* MFM capacitor at 0 V (ferroelectric: Pca21 Hf0.5Zr0.5O2 (001), both electrodes: Si-terminated CoSi2 (001)), 8 cation planes thick, ordered alloy, fluorite-type CoSi2 strained to fit the film, abrupt single-domain model, polarization counted from cubic fluorite, with 1 O added for each outermost cation at its top interface, polarized toward the top interface, planes counted from the interface that the polarization points away from: r²SCAN+rVV10 (remark: not checked against measurements; the electrode is strained by up to 5.1%; an electrode reconstructed) layer-resolved density of states at E_F for cation layer 1 0.059 per eV per cation, layer-resolved density of states at E_F for cation layer 2 0.0064 per eV per cation, layer-resolved density of states at E_F for cation layer 3 0.00025 per eV per cation, layer-resolved density of states at E_F for cation layer 4 2.1e-05 per eV per cation, layer-resolved density of states at E_F for cation layer 5 8.7e-06 per eV per cation, layer-resolved density of states at E_F for cation layer 6 9e-05 per eV per cation